Calculated properties

The band of the antisymmetric N-H stretch of NH2 bonded to Si (one mode per cell) at the reacting site before the step N-MoF5* + NH3 → N-MoF4(NH2)* + HF (earlier: MoF6 binds at N-H and loses F as HF; one surface proton had also moved) on β-Si3N4(0001) with 6.0 NH2 and 6.0 NH per nm² (1.5 nm² cell) was studied in rev-vdW-DF2 (remark: not checked against measurements), where its integrated IR absorption intensity per cell, polarised along the surface normal equals 0.7 km/mol.
Within PBEsol, the band of the torsion of CH3 bonded to N (3 modes per cell) at the reacting site after the step O-H* + HfCp(NMe2)3 → O-Hf(C5H5)(NMe2)2* + HNMe2 on α-cristobalite SiO2(101) with 4.9 single silanols per nm² (1.6 nm² cell) (remark: not checked against measurements; the product may have lower forms; less sure, as it couples to atoms that were held; rough, from few k-points) is found to have an in-plane infrared intensity Ix + Iy per cell of 130 km/mol.